First-principles data

orthorhombic O₅RhW (space group Pmma) was studied in HSE06 hybrid DFT, where its theoretical band gap equals 0.0 eV. The (0001) surface plane of hexagonal Mg₃Zr₄ (space group P6₃/m) (12.4 Å film) was studied in HSE03, where its theoretical band gap equals 0.0 eV. Within WC, fluorite-type PtGa2 (space group Fm-3m) is found to have a theoretical band gap of 0.0 eV. In experiments on it, the band gap is 0 eV (CaF2 type, a metal, no gap). The (110) surface of LaZn4 (space group Cmcm) (5.3 Å film) was studied in HSE06 hybrid DFT, where its theoretical band gap equals 0.0 eV. The (101̄0) surface plane of rhombohedral ordered Ta₁.₅Nb₁.₅Pt (space group R32) (8.4 Å film) was studied in HSE06 hybrid DFT, where its theoretical band gap equals 0.0 eV. BaSrNi4Zn6 (space group Amm2) was studied in r2SCAN meta-GGA, where its theoretical band gap equals 0.0 eV. orthorhombic Nb₂TaW₅ (space group Cmcm) was studied in MS2, where its theoretical band gap equals 0.0 eV. Within HSE06 hybrid DFT, BaCaNi4Ge2 (space group P-6m2) is found to have a theoretical band gap of 0.0 eV. A (100) film of ScGeTe (about 10 Å thick (on the ordered crystal's own axes), with S for the outermost Te) was studied in HSE06 hybrid DFT, where its theoretical band gap equals 0.0 eV. A slab cut parallel to the (001) plane of InTi₃ (about 10 Å thick ({10-10} on the underlying hexagonal axes), with Ga for the outermost In) was studied in GGA-PBEsol, where its theoretical band gap equals 0.0 eV. Within HSE12s, rhombohedral Co₃VZr₂ (space group R3̄m) is found to have a theoretical band gap of 0.0 eV. Within r2SCAN meta-GGA, the (1 0 0) surface plane of tetragonal CaNRhSi (space group P4/nmm) (5.8 Å film) is found to have a theoretical band gap of 0.0 eV.